formula; case; theory; remark; upper temperature limit of the ALD window (scanned from 50 to 400 °C) [°C]
thermal Pt ALD on Pt(111) with [Pt(CH₃)₂(cod)] as precursor and O₃ as co-reactant; doses: 10 Pa for 2 s then 100 Pa for 10 s, with 5 s purges, cod: 1,5-cyclooctadiene; a mean-field microkinetic model on optB88-vdW//rev-vdW-DF2 (worse than guessing on published processes); "this model missed its lab check; depends on steps whose barriers are unknown; the precursor already loosens a ligand as it lands; the model has no sink for the precursor's carbon, so any that stays limits growth; no sign that the precursor is stable; saturation is unsure, as dense layers rebuild the surface; the window has gaps"; 400
thermal ALD of Rh on Rh(211) from Rh(CH2CHCHCH2)Cp, then O2; doses: 10 Pa for 2 s then 100 Pa for 10 s, with 5 s purges; a mean-field microkinetic model on r2SCAN+rVV10//rev-vdW-DF2 (worse than guessing on published processes); "this model missed its lab check; every site acts as a step edge in the model; the precursor already loosens a ligand as it lands; the model has no sink for the precursor's carbon, so any that stays limits growth; no sign that the precursor is stable; crowding rests on a rough rule; saturation is unsure, as dense layers rebuild the surface; the slab's lower magnetic state isn't used"; 400
thermal ALD of Ru on Ru(10-11) from Ru(C6H6)(chd), then O2, then H2; doses: 10 Pa for 2 s then 100 Pa for 10 s then 100 Pa for 10 s, with 5 s purges, chd: 1,3-cyclohexadiene; a mean-field microkinetic model on r2SCAN+rVV10//rev-vdW-DF2 (worse than guessing on published processes); "this model missed its lab check; the model has no sink for the precursor's carbon, so any that stays limits growth; no sign that the precursor is stable; saturation is unsure, as dense layers rebuild the surface; the window has gaps; near this end, growth that counts as self-limited may still rise with the dose"; 400